Calculations on a sheet of Pb5SnO6 (Pm) (2 layers) with PBE0@PBE (remark: doubtful) yield an IP of 4.68 eV.
With PET-OMat-S (machine-learned potential), we obtain for ordered InP0.5Sb0.5 (P3m1, no. 156) a bulk modulus B_0 of 44 GPa.
With PBE, we obtain for a (100)-oriented surface of WGe2 (tungsten digermanide) (I4/mmm, no. 139) (6.7 Å thick film) a calculated band gap E_g of 0.00 eV.
With SevenNet-l3i5 (machine-learned potential), we obtain for a substitutional Te impurity at the As site (site 4 of 4) in ordered In0.4Al0.6As0.8Sb0.2 (Cm, no. 8) (substituted fraction x = 1/12) a substitution energy E_sub of 0.17 eV.
With SCAN, we obtain for Y substituting for Hf (next to 6 Si and 4 Ta) in HfTaSi (Amm2) (25% Y) (remark: doubtful: the average over energy may be far from the value at the Fermi level itself, and can even change the other way) a DOS near E_F (about ±0.4 eV) of 0.638 states/eV per atom.
Calculations on a substitutional vanadium impurity at the Mo site in ordered W0.5Mo0.5S2 (R3m, no. 160) (substituted fraction x = 1/4) with PBE+D3(BJ) yield a substitution energy E_sub of 0.03 eV.
With optB86b-vdW, we obtain for a substitutional Nb impurity at the W site in WSiC2 (P6_3mc, no. 186) (substituted fraction x = 1/8) a DOS near E_F (about ±0.4 eV) of 0.393 states/eV per atom.
Calculations on ordered Ge0.2Si0.8C (R3m, no. 160) with PBE yield a unit-cell parameter a of 3.126 angstrom and a unit-cell edge length c of 38.41 angstrom.
With r²SCAN, we obtain for a neutral Si-site vacancy (site 1 of 12) in GeSi6 (Cm, no. 8) (supercell of 42 atoms) a calculated E_gap (HOMO-LUMO) of 0.000 eV.
Calculations on a neutral Sc-on-Al antisite (site 2 of 2) in ordered Sc0.25In0.25Al0.5N (P3m1, no. 156) (relative to the pure elements, supercell of 32 atoms) with PBE (remark: doubtful: it includes the strain energy of another functional's geometry) yield a formation energy E_f of -0.78 eV.
With PBEsol+D3(BJ), we obtain for a neutral Na-site vacancy (next to 4 Bi and 4 Na) in cubic sodium bismuthide (supercell of 32 atoms) (remark: doubtful) a net spin magnetization integrated over the cell of 0.002 μB and a largest local magnetic moment (spin contribution) of 0.000 μB.
Calculations on Zn3Se2S (Imm2, no. 44) with PET-OMAD-S+D3(BJ) (machine-learned potential) yield a mixing enthalpy with respect to F-43m ZnSe and F-43m ZnS of 4.384 meV per atom.
With PBEsol, we obtain for the NiPtGeSi (010) surface (Pmc2_1, no. 26) (11.8 Å thick film) a work function Φ of 4.78 eV.
With PBE, we obtain for a neutral In-on-Sb antisite in indium antimonide-I (supercell of 32 atoms) (remark: doubtful: the moment doesn't fit the electron count, so bands are partly filled on this k-mesh) a calculated E_gap (HOMO-LUMO) of 0.000 eV.
Calculations on ordered In0.5Ga0.5S0.75Se0.25 (Pm, no. 6) with PBE yield an electron effective mass of 0.25 m_e.
With MACE-MPA-0+D3(BJ) (machine-learned potential), we obtain for the half-Heusler yttrium platinum bismuthide (110) surface (7.2 Å thick film) a surface formation energy of 1.38 J/m2.